Simulation summary

| Compound | Functional | Remark | Hopping diffusion barrier in the easiest direction [eV] | Hopping diffusion barrier in the second easiest direction [eV] |
|---|---|---|---|---|
| isolated F atom adsorbed on a bare, distorted cubic TaN(100) slab | r2SCAN+rVV10 | this method missed its lab check on barriers; the program warned about an electronic state; the slab's magnetism may be an artefact; a soft, vacancy-free slab, unlike the real crystal | 0.939 | 1.135 |